crystal; case; method; result
gaseous Ge(OMe); name: methoxogermanium; ωB97X-D3(BJ); Ge-O distance 1.773 Å
Ge-O scission intermediate (GeO2 model cluster: Ge(OH)3-OGe(OH)3, etchant: F⁻, solvent: water); "3 further explicit waters, etchant at 1 mol/L, associative path; at this point: adduct"; B3LYP-D4/C-PCM; "Ge-O distance (bond to the leaving group) 1.863 Å; Ge-F distance (new bond) 1.894 Å; angle between the new bond and the bond to the leaving group 179 degrees"